Calculated properties

ThCr2Si2-type LaCo2Si2, partner: Cu(111), face: (0 0 1) / a learned potential, on a structure that it relaxed and DFT didn't / W_ad on Cu(111) (MLIP energies and geometry, not DFT-relaxed): 2.87 J/m^2 / ratio of work of adhesion to work of cohesion for the interface with Cu(111) (relaxed and evaluated with a machine-learning interatomic potential, without DFT relaxation): 0.81